r²SCAN+rVV10 gives hexagonal antiperovskite Ba₃BiN (at 300 K) a lattice thermal conductivity κ_L of an individual 100 nm crystallite along the a axis of 0.71 W m⁻¹ K⁻¹, a lattice thermal conductivity along the b axis within a single 100 nm grain of 0.71 W m⁻¹ K⁻¹ and a lattice thermal conductivity along the c axis within a single 100 nm grain of 2.5 W m⁻¹ K⁻¹. r2SCAN predicts that monoclinic MgV₂O₆ (magnesium metavanadate) (C2/c, #15) (at 600 K) has a lattice thermal conductivity κ_L of an individual 100 nm crystallite along the a axis of 1.7 W m⁻¹ K⁻¹, a lattice thermal conductivity along the b axis within a single 100 nm grain of 1.6 W m⁻¹ K⁻¹ and a lattice thermal conductivity along the c axis within a single 100 nm grain of 2.6 W m⁻¹ K⁻¹.